Simulation summary

chalcopyrite CuInS2(110) surface in I-42d, 7.9 Å film
functional: DFT-PBEsol
electron affinity: 4.35 eV
expt.: CuInS2 (chalcopyrite, I-42d): electron affinity = 4.04 eV

trigonal ordered InSe0.5S0.5 in P-3m1, 2D sheet, 2 layers
functional: PBE+D3
electron affinity: 4.51 eV

PtSe2, 2D sheet
functional: DFT-r2SCAN
electron affinity: 4.36 eV

Bi2SeTe2 in R3m, sheet, 3 layers
functional: HSE06@PBE
remark: doubtful
electron affinity: 5.26 eV

monoclinic Bi2Sb2SeTe5 in Cm, 2D sheet, 2 layers
functional: PBE+D3(BJ)
remark: doubtful
electron affinity: 4.42 eV

hexagonal Na3P(0001) surface in P6_3/mmc, 13.3 Å film
functional: PBE+D3(BJ)
electron affinity: 2.21 eV

γ-GaSe, 2D sheet, 2 layers
functional: PBE+D3(BJ)
electron affinity: 3.99 eV
expt.: GaSe (phase not stated): electron affinity = 3.35 eV

monoclinic HfPt2Se6 in C2/m, 2D sheet, 2 layers
functional: PBE+D3(BJ)
electron affinity: 4.62 eV

GeS2 in P42/nmc, sheet, 2 layers
functional: PBE+D3(BJ)
electron affinity: 4.37 eV

Ge2N2O in Cmc21, (010) surface, 11.6 Å film
functional: DFT-PBE
electron affinity: 4.83 eV

tetragonal GeO2(001) surface, 5.8 Å film
functional: PBEsol+D3(BJ)
electron affinity: 5.70 eV

tetragonal ordered Cd0.2Zn0.8Se(100) surface in I-4m2, 6.2 Å film
functional: DFT-PBE
electron affinity: 3.95 eV

HgCd2S2Se in P3m1, (11-20) surface, 6.4 Å film
functional: DFT-PBE
electron affinity: 4.36 eV

CSi3 in P3m1, (11-20) surface, 3.4 Å film
functional: DFT (LDA)
electron affinity: 4.63 eV

monoclinic MgCd3S2Se2(010) surface in Cm, 10.5 Å film
functional: PBEsol+D3
electron affinity: 4.28 eV

thenardite-type Ag2SO4(010) surface, 5.7 Å film
functional: HSE06@PBE
electron affinity: 4.54 eV